DFT results

When B4TeSe3S4 [No. 1] is calculated with r²SCAN+D3(BJ) (remark: doubtful: the cell and its end members may not have kept one structure), the enthalpy of mixing ΔH_mix from the P-1 end members BSeS and BTeS is 2.257 meV atom⁻¹.